Simulation summary

| crystal | space group | case | experimental value | theory | remark | average electron effective mass [m_0] |
|---|---|---|---|---|---|---|
| trigonal TiSi7C8 | P3m1, no. 156 | - | - | GLLB-SC | - | 1.33 |
| SrAl2TiO6 | R32 | at 7.5 GPa | - | r2SCAN | doubtful | 2.26 |
| monoclinic Mg2Zn2SeTe3 | Pm, no. 6 | - | - | LDA | - | 0.10 |
| orthorhombic FeS2 | - | under biaxial strain of +3% in the (001) plane | - | LDA | - | 1.44 |
| monoclinic HfSnTi2O8 | P2, no. 3 | - | - | LDA | - | 1.21 |
| gamma-Y2Si2O7 | P21/c | -1.5% biaxial strain in the (001) plane | - | PBEsol | - | 0.52 |
| cubic RbO4Cl | F-43m, no. 216 | under biaxial strain of +1.2% in the (001) plane | - | mBJ | - | 1.09 |
| Y3CF5 | P-62m | - | - | PBEsol | - | 0.66 |
| orthorhombic SnPbO3 | Amm2, no. 38 | under biaxial strain of -1.2% in the (001) plane | - | GLLB-SC | - | 0.33 |
| monoclinic Sc2GaAlO6 | Cm, no. 8 | -1.5% uniaxial strain parallel to [100] | - | optB88-vdW | - | 0.60 |
| SnS2 | - | 2D sheet | - | rev-vdW-DF2 | - | 0.38 |
| rutile TiO2 | - | - | TiO2 (anatase, I41/amd): electron mass = 1 m_e (single crystal) | PBEsol | doubtful | 0.86 |
| matlockite (PbFCl) | P4/nmm | -1.5% biaxial strain in the (001) plane | - | PBE | - | 0.47 |
| NiAs-type MgTe | - | +2% equibiaxial strain in (10-10), other strain components zero | - | PBEsol | - | 0.28 |
| monoclinic ZrBr4 | P2/c, no. 13 | under biaxial strain of +1.5% in the (001) plane | - | r2SCAN+D3(BJ) | doubtful: the k-points may have missed a band edge, or a crossing of bands | 3.38 |
| sillimanite (Al2SiO5) | Pnma | +3% biaxial strain in the (100) plane | - | PBEsol | - | 0.40 |